## third transition state in the aqueous cleavage of the Si-P bond of SiF3-PH2 (a cluster model of phosphorus-doped silicon) by OH⁻, 3 further explicit waters, etchant at 1 mol/L, associative path; at this point: H transfer
ωB97M-V/SMD//B3LYP-D4 results
IAO charge on the central Si atom: 2.10 e
IAO charge on the leaving P: -0.50 e

## second transition state in the aqueous cleavage of the Si-C bond of Si(OH)3-CH3 (a cluster model of a low-k organosilicate) by acid hydrolysis with H3O⁺, 4 further explicit waters, etchant at 1 mol/L, dissociative path; at this point: H transfer
ωB97M-V/SMD//B3LYP-D4 results
IAO charge on the central Si atom: 1.97 e
IAO charge on the leaving C: -0.69 e

## third transition state in the aqueous cleavage of the Si-H bond of SiH(GeH3)2-H (a cluster model of SiGe) by water (helped by NH3), 3 further explicit waters, etchant at 1 mol/L, associative path; at this point: H transfer
ωB97M-V/SMD//B3LYP-D4 results
IAO charge on the central Si atom: 0.77 e
IAO charge on the leaving H: -0.44 e

## third transition state in the aqueous cleavage of the Si-Si bond of SiH(SiH3)2-SiH3 (a cluster model of silicon) by F⁻, 3 further explicit waters, etchant at 1 mol/L, associative path; at this point: Si-O forms and H transfer
ωB97M-V/SMD//B3LYP-D4 results
IAO charge on the central Si atom: 0.72 e
IAO charge on the leaving Si: -0.06 e
Wiberg bond order of the Si–O bond being formed: 0.26

## third transition state in the aqueous cleavage of the Si-Ge bond of SiH-Ge at a corner of a ten-atom cage cut from silicon and capped with H, as on a (111) face, with Si elsewhere (a cluster model of SiGe) by water, 3 further explicit waters, in pure water, associative path; at this point: 2 H transfers
ωB97M-V/SMD//B3LYP-D4 results
IAO charge on the central Si atom: 0.65 e
IAO charge on the leaving Ge: -0.24 e

## fourth transition state in the aqueous cleavage of the Si-Si bond of SiF3-SiH(SiH3)2 (a cluster model of silicon) by F⁻, 3 further explicit waters, etchant at 1 mol/L, associative path; at this point: 2 H transfers
ωB97M-V/SMD//B3LYP-D4 results
IAO charge on the central Si atom: 2.07 e
IAO charge on the leaving Si: -0.41 e

## the third transition state in the aqueous cleavage of the Si-Si bond of Si(OH)3-SiH2PH2 (a cluster model of phosphorus-doped silicon) by HF2⁻, 3 further explicit waters, etchant at 1 mol/L, associative path; at this point: H transfer
ωB97M-V/SMD//B3LYP-D4 results
IAO charge on the central Si atom: 1.96 e
IAO charge on the leaving Si: 0.01 e

## fourth transition state in the aqueous cleavage of the Si-C bond of SiF3-C(SiH3)3 (a cluster model of SiC or SiCO) by F⁻, 3 further explicit waters, etchant at 1 mol/L, associative path; at this point: 3 H transfers
ωB97M-V/SMD//B3LYP-D4 results
IAO charge on the central Si atom: 2.08 e
IAO charge on the leaving C: -1.52 e

## the third transition state in the aqueous cleavage of the Si-H bond of SiH(SiH3)F-H (a cluster model of silicon) by OH⁻, 3 further explicit waters, etchant at 1 mol/L, associative path; at this point: H transfer
ωB97M-V/SMD//B3LYP-D4 results
IAO charge on the central Si atom: 1.27 e
IAO charge on the leaving H: -0.46 e